{"formula": "Ba4YBiO8", "sg": "Cmmm", "xc": "DFT-PBEsol", "E_form [eV/atom]": -2.59}
{"formula": "HfZr2S3Se3", "sg": "R3", "xc": "PET-MAD-S 1.6+D3(BJ) (machine-learned potential)", "E_form [eV/atom]": -1.73}
{"formula": "Y4Ir7Pb6", "sg": "Im-3m", "xc": "r2SCAN+SOC", "E_form [eV/atom]": -0.41}
{"formula": "ZnSnF6", "sg": "R-3", "xc": "DFT-PBEsol", "E_form [eV/atom]": -2.43}
{"formula": "Pd2AgCu3", "sg": "I4/mmm", "xc": "BEEF-vdW", "E_form [eV/atom]": -0.09}
{"formula": "SmAsO4", "sg": "I41/a", "xc": "DFT-r2SCAN", "E_form [eV/atom]": -2.44}
{"formula": "TaNb5P6", "sg": "R3", "xc": "DFT-PBEsol", "E_form [eV/atom]": -0.18}
{"formula": "CaPt3B", "sg": "P4mm", "xc": "TM", "E_form [eV/atom]": -0.62}
{"formula": "Al4As3Sb", "sg": "I212121", "xc": "vdW-DF3-opt2", "E_form [eV/atom]": -0.41}
{"formula": "Sb3AsS3", "sg": "R-3m", "xc": "SCAN+rVV10", "remark": "doubtful: it includes the strain energy of another functional's geometry", "E_form [eV/atom]": -0.18}
{"formula": "BeHg3Se3Te", "sg": "Amm2", "xc": "MACE-MPA-0+D3(BJ) (machine-learned potential)", "E_form [eV/atom]": -0.17}
{"formula": "Cu3AsS3Se", "sg": "Amm2", "xc": "DFT-PBEsol", "E_form [eV/atom]": -0.21}